Computed values

[r²SCAN+rVV10] C13H9N3O6S4 (space group P-1, No. 2): effective hole mass at 21 degrees from the direction perpendicular to the a–c plane = 4.1 m_0, hole effective mass at 18° from the normal to the ab plane = 5.7 m_0, mh at 3° to [100] = 16 m_0
[r2SCAN] RbKCl2F2 (space group I4mm, No. 107): mh (∥ ab) = 2.4 m_0
[r2SCAN] AgGaGe2O6 (space group C2/c): hole mass 12° off [101] = 5.0 m_0, hole mass 23° off [10−1] = 8.1 m_0, b-axis hole mass mh,b = 10 m_0
[r²SCAN+U] Li2CuCo2O6 (space group C2/m, No. 12): b-axis hole mass mh,b = 4.2 m_0, hole mass 11° off [101] = 5.9 m_0, hole mass 13° off [10−1] = 16 m_0
[r²SCAN+rVV10] KHg2VBr8 (space group P-1, No. 2): hole mass 20° off [101] = 4.4 m_0, effective hole mass at 11 degrees from the direction perpendicular to the a–c plane = 6.9 m_0, hole mass 9° off [10−1] = 19 m_0
[r²SCAN+rVV10] Cs2Be2AsP (space group Cm, No. 8): b-axis hole mass mh,b = 0.16 m_0, hole effective mass at 11° from the normal to the ab plane = 19 m_0
[r2SCAN] C-type GaP3O9 (space group Cc): hole effective mass mh* at 15° from the (100) normal = 5.9 m_0, hole band mass in a direction inclined at 15° to [001] = 12 m_0, b-axis hole mass mh,b = 16 m_0
[r²SCAN+U] ScVO3 (space group R-3, No. 148): mh (∥ ab) = 6.4 m_0, effective mass of holes in the c direction = 7.1 m_0
[r2SCAN] Ba7TiN6 (space group Pbcn): b-axis hole mass mh,b = 2.0 m_0, effective mass of holes in the c direction = 5.0 m_0, effective hole mass parallel to a = 6.1 m_0
[r2SCAN] Ac2ScInO6 (space group P2_1/c, No. 14): hole mass 21° off [101] = 1.1 m_0, b-axis hole mass mh,b = 1.3 m_0, hole mass 14° off [10−1] = 1.8 m_0
[r²SCAN+U+rVV10] Tl2Fe(SeO3)2 (space group C2/m, No. 12): effective hole mass parallel to a = 9.8 m_0, b-axis hole mass mh,b = 18 m_0
[r2SCAN] YCuMgSe3 (space group Cmcm, No. 63): effective mass of holes in the c direction = 0.40 m_0, effective hole mass parallel to a = 0.99 m_0, b-axis hole mass mh,b = 1.8 m_0